DFT results

low-k organosilicate glass (SiCOH) with a 2:3 CH3:Si ratio (Si27C18O45H54 supercell), one CO2 molecule, closest guest–host pair O···H at 2.27 Å, in one cell's bottleneck centred 1.95 Å from the nearest atom of the glass without the guest by rev-vdW-DF2 on r2SCAN+rVV10 geometries (remark: not checked against measurements; the glass is a bond-switching model) => barrier to permeation (highest point of the easiest path through the glass, relative to the free gas) -0.04 eV, barrier to diffusion (highest point of the easiest path through the glass, relative to the lowest site) 0.38 eV
aqueous cleavage of the Si-Cl bond of Si(OSiH3)2(OH)-Cl (a cluster model of SiO2 with leftover Cl) by HF, 3 extra explicit H2O, [etchant] = 1 M, associative pathway by ωB97M-V/SMD//B3LYP-D4 (remark: this method missed its lab check) => gas-phase electronic part of the Gibbs energy barrier at 25 °C -2.0 kJ/mol, continuum solvation part of the Gibbs energy barrier at 25 °C -15.5 kJ/mol, zero-point part of the Gibbs energy barrier at 25 °C 6.4 kJ/mol, thermal enthalpy part of the Gibbs energy barrier at 25 °C -2.3 kJ/mol, entropic (-TΔS) part of the Gibbs energy barrier at 25 °C 58.4 kJ/mol
gas-phase reaction SnMe2(OMe)2 → SnMe2(OMe) + OMe by ωB97M(2)//PBE0-D3(BJ) (remark: not checked against measurements) => bond dissociation enthalpy at 298 K 343.5 kJ/mol
clean Co(0001), N atom (bonded to H and 2 C, and to Co of the surface) of intact adsorbed pyrrole, coverage = 1.19/nm2 by r2SCAN+rVV10 => bond length N-H 1.01 Å, bond length N-C 1.44 Å, bond length N-Co (to the surface) 2.02 Å, height above the adsorbate-free surface's top heavy atom 2.0 Å
Ru(PF3)2* dissociation to Ru(PF3)* + PF3* on RuAl(100)-Al by rev-vdW-DF2 => Ru-P distance in the transition state (breaking bond) 3.68 Å, magnitude of the transition state's imaginary frequency (rigid slab) 42 cm-1, net Bader charge on the adsorbate in the transition state -2.09 e, zero-point correction to the forward barrier -0.04 eV
amorphous TiO2 with 4.1 OH per nm², reaction O-H* + Ru(EtCp)(dmpd) → O-Ru(EtCp)* + Hdmpd (Ru(EtCp)(dmpd) = (2,4-dimethylpentadienyl)(ethylcyclopentadienyl)ruthenium), 1.46 nm² cell by HSE06-D3(BJ)//r2SCAN+rVV10 (remark: r2SCAN+rVV10 missed its lab check on barriers; a lower path may exist; one patch of a glass that a learned potential made) => activation barrier (from the adsorbed state) 0.95 eV, transition-state energy (relative to the separated reactants) -0.75 eV
Ti3B4 (Immm, #71), single-crystalline, (101) top surface, I ∥ [010], specularity parameter p = 0 at all surfaces by r2SCAN + a Boltzmann size-effect model (remark: not checked against measurements; its bulk resistivity comes from a calculation that missed its lab check) => square-wire resistivity at 295 K (5 nm wide) 60.5 μΩ cm, square-wire resistivity at 295 K (10 nm wide) 38.5 μΩ cm, square-wire resistivity at 295 K (20 nm wide) 27.3 μΩ cm
Si(100)-(2×1), with one NH2 and one H on each dimer, and every NH2 on the same side of the row, Si atom (bonded to 2 H and 2 Cl, and to N of the surface) of intact adsorbed SiH2Cl2, coverage 0.85 per nm² by PBEsol ΔSCF on r2SCAN+rVV10 geometries (remark: its lab check passed, but had no case like this; at best metastable, as a reacted form is lower) => core-level Si 2p3/2 binding energy (from the vacuum level of the adsorbate-free surface, calibrated to one measured line) 105.83 eV, core-level Si 2p3/2 binding-energy shift (relative to the substrate's own line) 2.44 eV
Pca2₁ Hf0.5Zr0.5O2 with an uncompensated oxygen-vacancy concentration of 3.12% of the O sublattice, (001) film with εxx = εyy = 0% in the film plane, one quasirandom Hf16Zr16O62 supercell, monodomain, index 1 for the long axis, index 3 for the polarization direction relative to fluorite by r2SCAN+rVV10 (remark: not checked against measurements) => elastic constant C44 93 GPa, elastic constant C55 95 GPa, elastic constant C66 134 GPa
(0001)-oriented α-Al2O3 with a hydroxylated surface, 15.3 bridge-bonded OH per nm², reaction O-H* + Si(OEt)4 → O-Si(OEt)3* + EtOH (first ligand exchange), lateral cell area of 1.37 nm² by r2SCAN+rVV10 (remark: not checked against measurements) => adsorption energy before reaction (negative if bound) -1.07 eV, reaction energy (from the separated reactants to the separated products) -0.67 eV, reaction energy (from the separated reactants to the separated products, at the best site found) -0.84 eV, reaction energy (from the separated reactants to the adsorbed products, before desorption) -1.54 eV, desorption energy of the gaseous product 0.87 eV
Al2Sr3Ge2 (Immm, #71), r2SCAN-optimized geometry with lattice parameters a < b < c by LAK + Boltzmann transport with a constant relaxation time (remark: the same calculation in r2SCAN missed its lab check on Hall coefficients for a constant mean free path; so anisotropic that a polycrystal's value can lie far from the mean) => ordinary weak-field Hall coefficient at 295 K (negative if electron-like) (field along a) 10.1 ×10⁻¹⁰ m³/C, ordinary weak-field Hall coefficient at 295 K (negative if electron-like) (field along b) 2.31 ×10⁻¹⁰ m³/C, ordinary weak-field Hall coefficient at 295 K (negative if electron-like) (field along c) 5.97 ×10⁻¹⁰ m³/C, ordinary weak-field Hall coefficient at 295 K (negative if electron-like) (averaged over directions) 6.13 ×10⁻¹⁰ m³/C
amorphous In-Zn oxide (In:Zn = 1:5), Zn atom (bonded to 4 O; 3.22 Å from the defect) at interstitial H (charge -1; as a hydroxyl; nearest metals Zn at 2.4 Å, Zn at 2.4 Å, Zn at 2.6 Å, Zn at 2.8 Å and Zn at 2.9 Å) by DFT (r2SCAN) (remark: not checked against measurements; a learned potential made the glass; it may ionize in a larger cell; metals trap two of the electrons, and in HSE06 such forms are almost never as stable as charge +1; includes a lasting rearrangement of the glass; without the cell's charged background, about 0.2 eV higher per unit of positive charge; with the core hole its sign may differ) => initial-state Zn 1s binding-energy shift (relative to its element's mean in the defect-free film) 0.30 eV, initial-state Zn 1s binding-energy shift (relative to the same atom without the defect) 0.01 eV
a-In–Ga–Zn–O with cation ratio In:Ga:Zn = 1:3:2, O atom (bonded to 1 In, 2 Ga and 1 Zn at 1.89 to 2.30 Å), defect-free, melt-quenched sample 7 by HSE06 on r2SCAN geometries (remark: such values missed their lab check; a learned potential made the glass; the sign means little, as η is near 1) => quadrupole coupling C_Q of ¹⁷O 1.76 MHz
clean W(110), reaction HfCp(NMe2)3 → C11H22HfN3* + H* (by C-H scission; HfCp(NMe2)3 = (cyclopentadienyl)tris(dimethylamido)hafnium) at a full inhibitor layer of hexanethiol (bound by HexSH → C6H13S* + ½ H2; 6.1 per nm²), less one molecule per cell,, slab cell with a surface area of 1.48 nm² by optB88-vdW//r2SCAN+rVV10 (remark: not checked against measurements; from a constrained structure, not a true saddle; the inhibitors move aside, over an unknown barrier; the reference layer relaxed to a lower form) => transition-state energy (relative to the separated reactants) 5.22 eV, activation barrier (from the adsorbed state) 6.26 eV, shift of the transition-state energy by the inhibitor (inhibited less uninhibited surface, each at its best site) 7.74 eV
gas-phase dissociation In(CH2Ph)Cl2 → In(CH2Ph)Cl + Cl by r2SCAN-D4//ωB97X-D3(BJ) (remark: not checked against measurements) => bond dissociation energy at 0 K 3.66 eV
InGaZnO4 in the amorphous phase, O atom (bonded to 2 In, 1 Ga and 1 Zn; 3.42 Å from the defect) at an O vacancy (charge 0; the missing O was bonded to 2 In and 1 Zn; nearest metals Zn at 1.7 Å, In at 1.8 Å, In at 2.2 Å, Zn at 2.7 Å and Zn at 3.1 Å) by HSE06 on r2SCAN geometries (remark: such values missed their lab check; a learned potential made the glass) => quadrupole coupling C_Q of ¹⁷O -2.76 MHz
an O vacancy holding one H in amorphous In-Ga-Zn oxide (In:Ga:Zn = 2:1:3), charge -1, with H bonded to In at 1.97 Å, In at 1.97 Å, and 2.57 Å from the nearest O by DFT (r2SCAN) (remark: a learned potential made the glass; this method's wavenumbers just missed their lab check) => highest harmonic wavenumber of H 1369 cm-1, Bader charge of H -0.48 e
elementary step *Mo(CH3C(CH2)(CH3)N)((CH3)3CN) → *Mo((CH3)3CN) + *CH3C(CH2)(CH3)N over Mo(110) by rev-vdW-DF2 (remark: this method missed its lab check; a ligand is bound by another atom than usual; the saddle has no imaginary mode on a rigid slab; the barrier may be too low, as DFT didn't follow the whole path) => activation barrier from the adsorbed reactant 0.92 eV
gas-phase reaction ZrCl3(StBu) → ZrCl3(SH) + Me2C=CH2 by CCSD(T)//PBE0-D3(BJ) (remark: not checked against measurements) => reaction enthalpy at 298 K 81.7 kJ/mol
gaseous Y(NH2)3, name: triamidoyttrium by CCSD(T)//ωB97X-D3(BJ) (remark: not checked against measurements) => vertical ionization energy 8.75 eV, adiabatic ionization energy 8.16 eV, adiabatic electron affinity 0.32 eV, anion vertical detachment energy 0.58 eV
the aqueous cleavage of the Si-N bond of Si(OH)3-NH2 (a cluster model of silicon nitride) by OH⁻, 4 further explicit waters, etchant at 1 mol/L, associative path by DLPNO-CCSD(T)/CBS//B3LYP-D4 plus ωB97M-V/SMD solvation (remark: this method missed its lab check; ωB97M-V's Si-N barriers are far below those from measured etch rates) => Gibbs energy barrier at 25 °C (largest rise from the reactants or any minimum reached first) 49.4 kJ/mol, log10 of the Eyring rate per bond in s⁻¹ (25 °C, 1 mol/L of etchant) 4.1
the reaction Ir(C2H4)2* → Ir(C2H4)* + C2H4* on Ir(211) by optB88-vdW//rev-vdW-DF2 (remark: this method puts whole depositions too far uphill) => reaction energy (each species adsorbed separately) -0.78 eV
Sb substituted for Si at the (211) twin boundary of C11b-type MoSi2, areal solute density 1/0.85 nm⁻² by RPBE (remark: not checked against measurements) => Rice-Wang change in the work of separation per solute atom (negative if embrittling) (solute left where the cleavage finds it) -1.08 eV
hydroxylated monoclinic HfO2(001), with 7.6 bridging OH per nm², after replacing 3.8 OH per nm² by Br, 1.05 nm² cell by r2SCAN+rVV10 => shift of the vacuum level from the unmodified surface (against the potential deep in the slab) 1.08 eV